{"compound": "elemental ruthenium", "space_group": "Fm-3m, cubic", "system": "pure shear stress on the (001) plane in the [100] direction", "method": "r²SCAN", "volume change (at 1.4% shear strain) [%]": 0.0, "volume change (at 3.5% shear strain) [%]": 0.1}
{"compound": "Pd2Si", "space_group": "P-62m", "system": "Fe2P-type structure, in tension along [10-10], other stresses relaxed", "method": "r²SCAN", "remark": "past the first instability in r2SCAN", "volume change (at 20% tensile strain) [%]": 3.1, "volume change (at 22.5% tensile strain) [%]": 3.8, "volume change (at 25% tensile strain) [%]": 4.7, "volume change (at 27.5% tensile strain) [%]": 5.6, "volume change (at 30% tensile strain) [%]": 6.5, "volume change (at 32.5% tensile strain) [%]": 7.4}
{"compound": "TaN", "space_group": "P-62m", "system": "ε-phase structure, in tension along [0001], other stresses relaxed", "method": "r²SCAN", "remark": "past the first instability in r2SCAN", "volume change (at 35% tensile strain) [%]": 23.2, "volume change (at 37.5% tensile strain) [%]": 24.7, "volume change (at 40% tensile strain) [%]": 26.2}
{"compound": "SiC", "space_group": "F-43m", "system": "in hydrostatic tension", "method": "r²SCAN", "volume change (at 12% mean linear strain) [%]": 40.5, "volume change (at 14% mean linear strain) [%]": 48.2, "volume change (at 16% mean linear strain) [%]": 56.1, "volume change (at 18% mean linear strain) [%]": 64.3, "volume change (at 20% mean linear strain) [%]": 72.8}
{"compound": "CoAl", "space_group": "Pm-3m", "system": "in tension along [211], other stresses relaxed", "method": "r²SCAN", "remark": "run without spin, though a magnetic state lies lower at the highest stress", "volume change (at 15% tensile strain) [%]": 8.0, "volume change (at 17.5% tensile strain) [%]": 8.9, "volume change (at 20% tensile strain) [%]": 9.7, "volume change (at 22.5% tensile strain) [%]": 10.3}
{"compound": "RuSi", "space_group": "Pm-3m", "system": "under a constant hydrostatic tension of 2 GPa, in shear on (110) along [001], other stresses relaxed, stress and strain counted from the hydrostatic state", "method": "r²SCAN", "remark": "past the first instability in r2SCAN", "volume change (at 35% shear strain) [%]": 7.5}
{"compound": "germanium(II) telluride", "space_group": "R3m, rhombohedral", "system": "polar rhombohedral structure, in hydrostatic tension", "method": "r²SCAN", "volume change (at 0.8% mean linear strain) [%]": 2.4, "volume change (at 2% mean linear strain) [%]": 6.1, "volume change (at 3% mean linear strain) [%]": 9.1, "volume change (at 3.5% mean linear strain) [%]": 10.6, "volume change (at 4% mean linear strain) [%]": 12.0, "volume change (at 4.4% mean linear strain) [%]": 13.3}
{"compound": "titanium disilicide", "space_group": "P6222, hexagonal", "system": "C40 phase, pure shear stress on the (0001) plane in the [-12-10] direction", "method": "r²SCAN", "volume change (at 1.4% shear strain) [%]": 0.0, "volume change (at 3.5% shear strain) [%]": 0.0, "volume change (at 7% shear strain) [%]": 0.0, "volume change (at 10.5% shear strain) [%]": 0.0, "volume change (at 14% shear strain) [%]": -0.1, "volume change (at 17.5% shear strain) [%]": -0.1}
{"compound": "titanium(IV) oxide", "space_group": "P42/mnm, tetragonal", "system": "rutile type, tensile loading in the [100] direction, transverse and shear stresses relaxed", "method": "r²SCAN", "remark": "past the first instability in r2SCAN", "volume change (at 17.5% tensile strain) [%]": 5.8, "volume change (at 20% tensile strain) [%]": 7.0, "volume change (at 22.5% tensile strain) [%]": 8.3, "volume change (at 25% tensile strain) [%]": 9.6, "volume change (at 27.5% tensile strain) [%]": 11.2, "volume change (at 30% tensile strain) [%]": 12.8}
{"compound": "BaF2", "space_group": "Fm-3m", "system": "fluorite-type structure, in shear on (001) along [100], other stresses relaxed", "method": "r²SCAN", "volume change (at 1.4% shear strain) [%]": 0.0, "volume change (at 3.5% shear strain) [%]": 0.0, "volume change (at 7% shear strain) [%]": 0.1, "volume change (at 10.5% shear strain) [%]": 0.1, "volume change (at 14% shear strain) [%]": 0.1, "volume change (at 17.5% shear strain) [%]": 0.2}
{"compound": "tin(IV) oxide", "space_group": "P42/mnm, tetragonal", "system": "rutile type, shear system (010)[001], other stress components held at zero", "method": "r²SCAN", "volume change (at 21% shear strain) [%]": 0.8, "volume change (at 24.5% shear strain) [%]": 0.8, "volume change (at 28% shear strain) [%]": 0.7, "volume change (at 31.5% shear strain) [%]": 0.7, "volume change (at 35% shear strain) [%]": 0.7, "volume change (at 38.5% shear strain) [%]": 1.1}
{"compound": "cadmium(II) telluride", "space_group": "F-43m, cubic", "system": "compressed along the [111] axis, cell otherwise free to relax", "method": "r²SCAN", "volume change (at 24% compressive strain) [%]": -12.8}
{"compound": "titanium monoaluminide", "space_group": "P4/mmm, tetragonal", "system": "L1₀, uniaxial tension along [110], other stresses relaxed", "method": "r²SCAN", "volume change (at 1% tensile strain) [%]": 0.5, "volume change (at 2.5% tensile strain) [%]": 1.1, "volume change (at 5% tensile strain) [%]": 2.1}
{"compound": "magnesium aluminium oxide", "space_group": "Fd-3m, cubic", "system": "spinel structure, shear on (111) along [1-10], other stresses relaxed", "method": "r²SCAN", "volume change (at 21% shear strain) [%]": -1.7, "volume change (at 24.5% shear strain) [%]": -2.2}
{"compound": "wolfram", "space_group": "Pm-3n, cubic", "system": "A15 phase, pure shear stress on the (001) plane in the [010] direction", "method": "r²SCAN", "volume change (at 21% shear strain) [%]": 1.1, "volume change (at 24.5% shear strain) [%]": 1.5, "volume change (at 28% shear strain) [%]": 1.9, "volume change (at 31.5% shear strain) [%]": 2.3, "volume change (at 35% shear strain) [%]": 2.8, "volume change (at 38.5% shear strain) [%]": 3.3}
{"compound": "zirconium disilicide", "space_group": "Cmcm, orthorhombic", "system": "C49 structure, axes c < a < b, in shear on (010) along [100], other stresses relaxed", "method": "r²SCAN", "volume change (at 1.4% shear strain) [%]": 0.0, "volume change (at 3.5% shear strain) [%]": 0.1, "volume change (at 7% shear strain) [%]": 0.6, "volume change (at 10.5% shear strain) [%]": 1.3, "volume change (at 14% shear strain) [%]": 2.3, "volume change (at 17.5% shear strain) [%]": 3.4}
{"compound": "dinickel silicide", "space_group": "Pnma, orthorhombic", "system": "Co2Si structure with b < a < c, under uniaxial tensile stress in the [100] direction", "method": "r²SCAN", "volume change (at 6.6% tensile strain) [%]": 2.4, "volume change (at 6.9% tensile strain) [%]": 2.5, "volume change (at 7.2% tensile strain) [%]": 2.6, "volume change (at 7.5% tensile strain) [%]": 2.7, "volume change (at 10% tensile strain) [%]": 3.3}
{"compound": "InAs", "space_group": "F-43m", "system": "in biaxial tension in (110), equal strains in the plane, free along its normal", "method": "r²SCAN", "volume change (at 12% biaxial strain) [%]": 19.2, "volume change (at 14% biaxial strain) [%]": 22.9, "volume change (at 16% biaxial strain) [%]": 26.8, "volume change (at 18% biaxial strain) [%]": 30.6, "volume change (at 20% biaxial strain) [%]": 34.4, "volume change (at 22% biaxial strain) [%]": 38.3}
{"compound": "RhAl", "space_group": "Pm-3m", "system": "in tension along [111], other stresses relaxed", "method": "r²SCAN", "volume change (at 15% tensile strain) [%]": 6.8}
{"compound": "equiatomic cobalt-iron", "space_group": "Pm-3m, cubic", "system": "stretched along [100], otherwise unconstrained", "method": "GGA-PBEsol", "volume change (at 12.5% tensile strain) [%]": 1.4, "volume change (at 13.1% tensile strain) [%]": 1.4, "volume change (at 13.8% tensile strain) [%]": 1.3, "volume change (at 15% tensile strain) [%]": 1.1}
{"compound": "molybdenum", "space_group": "Im-3m, cubic", "system": "ordered In-for-Mo substitution (1 per 16 Mo sites), neutral Mo15In supercell, space group Pm-3m, uniaxial tension along [100], transverse stresses relaxed", "method": "r²SCAN", "volume change (at 1% tensile strain) [%]": 0.4, "volume change (at 2.5% tensile strain) [%]": 1.1, "volume change (at 5% tensile strain) [%]": 2.1, "volume change (at 7.5% tensile strain) [%]": 3.1, "volume change (at 10% tensile strain) [%]": 3.9, "volume change (at 11.2% tensile strain) [%]": 4.1}
{"compound": "germanium", "space_group": "Fd-3m, cubic", "system": "ordered S-for-Ge substitution (1 per 16 Ge sites), electrically neutral R3m cell of Ge15S, tensile test along [111], fully relaxed apart from the imposed strain", "method": "r²SCAN", "volume change (at 1% tensile strain) [%]": 0.5, "volume change (at 2.5% tensile strain) [%]": 1.1, "volume change (at 5% tensile strain) [%]": 2.5, "volume change (at 7.5% tensile strain) [%]": 4.2, "volume change (at 10% tensile strain) [%]": 6.0, "volume change (at 12.5% tensile strain) [%]": 7.8}
{"compound": "ZrB2", "space_group": "P6/mmm", "system": "AlB2-type structure, in tension along [10-10], other stresses relaxed", "method": "r²SCAN", "volume change (at 1% tensile strain) [%]": 0.7, "volume change (at 2.5% tensile strain) [%]": 1.7, "volume change (at 5% tensile strain) [%]": 3.5, "volume change (at 7.5% tensile strain) [%]": 4.9, "volume change (at 8.8% tensile strain) [%]": 5.5, "volume change (at 10% tensile strain) [%]": 6.1}
{"compound": "NiGe", "space_group": "Pnma", "system": "MnP-type structure, axes b < a < c, in tension along [001], other stresses relaxed", "method": "r²SCAN", "volume change (at 1% tensile strain) [%]": 0.4, "volume change (at 2.5% tensile strain) [%]": 1.0, "volume change (at 5% tensile strain) [%]": 1.9, "volume change (at 6.2% tensile strain) [%]": 2.3, "volume change (at 6.9% tensile strain) [%]": 2.6, "volume change (at 7.5% tensile strain) [%]": 2.8}
{"compound": "platinum dialuminide", "space_group": "Fm-3m, cubic", "system": "fluorite phase, (001)[110] shear deformation with the remaining strain components free to relax", "method": "r²SCAN", "remark": "past the first instability in r2SCAN", "volume change (at 10.5% shear strain) [%]": -0.2, "volume change (at 14% shear strain) [%]": -0.3, "volume change (at 17.5% shear strain) [%]": -0.6, "volume change (at 21% shear strain) [%]": -1.0, "volume change (at 24.5% shear strain) [%]": -1.5, "volume change (at 28% shear strain) [%]": -2.0}
{"compound": "cobalt disilicide", "space_group": "Fm-3m, cubic", "system": "fluorite phase, (111)[1-10] shear deformation with the remaining strain components free to relax", "method": "r²SCAN", "remark": "past the first instability in r2SCAN", "volume change (at 14% shear strain) [%]": 0.3, "volume change (at 17.5% shear strain) [%]": 0.2, "volume change (at 21% shear strain) [%]": 0.2, "volume change (at 24.5% shear strain) [%]": 0.1, "volume change (at 28% shear strain) [%]": -0.2, "volume change (at 31.5% shear strain) [%]": -0.2}
{"compound": "HfB2", "space_group": "P6/mmm", "system": "AlB2-type structure, in tension along [0001], other stresses relaxed", "method": "r²SCAN", "volume change (at 1% tensile strain) [%]": 0.6, "volume change (at 2.5% tensile strain) [%]": 1.6, "volume change (at 5% tensile strain) [%]": 3.3, "volume change (at 7.5% tensile strain) [%]": 5.1, "volume change (at 10% tensile strain) [%]": 6.8, "volume change (at 12.5% tensile strain) [%]": 8.7}
{"compound": "BAs", "space_group": "F-43m", "system": "in uniaxial strain normal to (100), lateral lattice held", "method": "r²SCAN", "volume change (at 36% tensile strain) [%]": 36.0, "volume change (at 39% tensile strain) [%]": 39.0}
{"compound": "boron nitride", "space_group": "P63/mmc, hexagonal", "system": "layered hexagonal, tensile strain along [10-10], remaining stress components relaxed to zero", "method": "r²SCAN+rVV10", "volume change (at 15% tensile strain) [%]": 10.6, "volume change (at 17.5% tensile strain) [%]": 13.3, "volume change (at 20% tensile strain) [%]": 15.4, "volume change (at 22.5% tensile strain) [%]": 17.3}
{"compound": "pentatungsten trisilicide", "space_group": "I4/mcm, tetragonal", "system": "W5Si3 structure, sheared on the (110) plane in the [1-11] direction, all other stresses zero", "method": "r²SCAN", "volume change (at 1.4% shear strain) [%]": 0.0, "volume change (at 3.5% shear strain) [%]": 0.1, "volume change (at 7% shear strain) [%]": 0.3, "volume change (at 10.5% shear strain) [%]": 0.8, "volume change (at 14% shear strain) [%]": 1.4, "volume change (at 17.5% shear strain) [%]": 2.1}
{"compound": "NbN", "space_group": "Fm-3m", "system": "in uniaxial strain normal to (100), lateral lattice held", "method": "r²SCAN", "remark": "in r2SCAN the structure is unstable, or nearly so, even before it's strained", "volume change (at 18% tensile strain) [%]": 18.0}
{"compound": "IrO2", "space_group": "P42/mnm", "system": "rutile-type structure, in tension along [110], other stresses relaxed", "method": "r²SCAN", "volume change (at 1% tensile strain) [%]": 0.7, "volume change (at 2.5% tensile strain) [%]": 1.7, "volume change (at 5% tensile strain) [%]": 3.4, "volume change (at 7.5% tensile strain) [%]": 5.1, "volume change (at 10% tensile strain) [%]": 6.9, "volume change (at 12.5% tensile strain) [%]": 8.7}